1. BeZn3Te2S2 (Cmm2): PBEsol (remark: doubtful) average electronic part of the relative permittivity 7.450, static refractive index n(0) averaged over directions 2.729